DFT results

According to PBEsol on HSE06 geometries, a Si vacancy (charge +1; spin moment 1 μB; 2.2 Å into the 4H-SiC from the interface; nearest its centre are C at 0.5 Å, C at 1.6 Å and C at 1.7 Å) in a stack of SiO2 film on (11-20)-oriented 4H-SiC (remark: atoms' shifts narrowly missed their lab check; one small model of the interface; includes a wider rearrangement of the stack; atoms move off their sites) has an initial-state C 1s XPS shift produced by the defect at a single atomic site 0.5 Å from its center of 2.87 eV, an initial-state C 1s XPS shift produced by the defect at a single atomic site 1.6 Å from its center of 1.08 eV, an initial-state C 1s XPS shift produced by the defect at a single atomic site 1.7 Å from its center of 1.21 eV, an initial-state C 1s XPS shift produced by the defect at a single atomic site 1.8 Å from its center of 1.15 eV, an initial-state O 1s XPS shift produced by the defect at a single atomic site 2.3 Å from its center of 2.25 eV and an initial-state Si 2p XPS shift produced by the defect at a single atomic site 2.8 Å from its center of 0.72 eV.